reaction Al(acac)I2* → Al(acac)I* + I* on Al-terminated θ-CuAl2(001), acac: acetylacetonate | harmonic transition-state theory on r2SCAN+rVV10//rev-vdW-DF2 (remark: the same calculation in rev-vdW-DF2 missed its lab check on barriers; an adsorbate has partly split) | log10 of the forward rate coefficient in s⁻¹ at 200 °C: 11.8 | log10 of the forward rate coefficient in s⁻¹ at 300 °C: 11.9 | log10 of the forward rate coefficient in s⁻¹ at 400 °C: 11.9
cleavage of hydrogen from surface-bound SiHCl2, with SiCl2 and H both staying adsorbed, on tetragonal WSi2(112) terminated by silicon | harmonic transition-state theory on RPBE//rev-vdW-DF2 | log10 of the forward rate coefficient in s⁻¹ at 200 °C: 6.0 | log10 of the forward rate coefficient in s⁻¹ at 300 °C: 7.1 | log10 of the forward rate coefficient in s⁻¹ at 400 °C: 7.8 | log10 of the site-normalized backward rate constant in s⁻¹ at unit coverages, 300 °C: 6.1
bond scission of adsorbed CHC(O)O that gives CC(O)O* and H* on iridium (211) | harmonic transition-state theory on r2SCAN+rVV10//rev-vdW-DF2 (remark: the same calculation in rev-vdW-DF2 missed its lab check on barriers; the saddle has no imaginary mode on a rigid slab; the saddle is mainly another motion than the bond's breaking) | log10 of the forward rate coefficient in s⁻¹ at 200 °C: 3.2 | log10 of the forward rate coefficient in s⁻¹ at 300 °C: 4.9 | log10 of the forward rate coefficient in s⁻¹ at 400 °C: 6.2 | log10 of the site-normalized backward rate constant in s⁻¹ at unit coverages, 300 °C: -1.2
MoO(N(CH3)2)* → MoO* + N(CH3)2* on the Mo(111) surface | harmonic transition-state theory on rev-vdW-DF2 (remark: this method missed its lab check on barriers) | log10 of the forward rate coefficient in s⁻¹ at 200 °C: 6.6 | log10 of the forward rate coefficient in s⁻¹ at 300 °C: 7.8 | log10 of the forward rate coefficient in s⁻¹ at 400 °C: 8.6 | log10 of the site-normalized backward rate constant in s⁻¹ at unit coverages, 300 °C: 9.9
bond scission of adsorbed CH3C(C)OH that gives CH3C(C)O* and H* on ruthenium (0001) | harmonic transition-state theory on rev-vdW-DF2 (remark: this method missed its lab check on barriers) | log10 of the forward rate coefficient in s⁻¹ at 200 °C: 8.9 | log10 of the forward rate coefficient in s⁻¹ at 300 °C: 9.7 | log10 of the forward rate coefficient in s⁻¹ at 400 °C: 10.3 | log10 of the site-normalized backward rate constant in s⁻¹ at unit coverages, 300 °C: 7.1
the reaction TiI3* → TiI2* + I* on N/Ti-terminated TiN(100) | harmonic transition-state theory on optB88-vdW//rev-vdW-DF2 (remark: the same calculation in rev-vdW-DF2 missed its lab check on barriers; the saddle has no imaginary mode on a rigid slab) | log10 of the forward rate coefficient in s⁻¹ at 200 °C: 6.5 | log10 of the forward rate coefficient in s⁻¹ at 300 °C: 7.6 | log10 of the forward rate coefficient in s⁻¹ at 400 °C: 8.3 | log10 of the site-normalized backward rate constant in s⁻¹ at unit coverages, 300 °C: 10.9
the reaction star-C4* → CCC* + C* on Si-terminated C54-TiSi2(111), star-C4: three bare carbon atoms around a fourth | harmonic transition-state theory on r2SCAN+rVV10//rev-vdW-DF2 (remark: the same calculation in rev-vdW-DF2 missed its lab check on barriers; the surface itself rearranges) | log10 of the forward rate coefficient in s⁻¹ at 200 °C: 1.5 | log10 of the forward rate coefficient in s⁻¹ at 300 °C: 3.6 | log10 of the forward rate coefficient in s⁻¹ at 400 °C: 5.1 | log10 of the site-normalized backward rate constant in s⁻¹ at unit coverages, 300 °C: 3.9
splitting of adsorbed BH2N(C(CH3)(NCH3))(CH3) into surface-bound BH2 and N,N'-dimethylacetamidinate fragments on the (111) face of nickel, Me-amd: N,N'-dimethylacetamidinate | harmonic transition-state theory on RPBE//rev-vdW-DF2 | log10 of the forward rate coefficient in s⁻¹ at 200 °C: 5.1 | log10 of the forward rate coefficient in s⁻¹ at 300 °C: 6.6 | log10 of the forward rate coefficient in s⁻¹ at 400 °C: 7.6 | log10 of the site-normalized backward rate constant in s⁻¹ at unit coverages, 300 °C: 9.7 | common logarithm of the reaction probability per molecule striking the surface from the gas at 300 °C: -9.0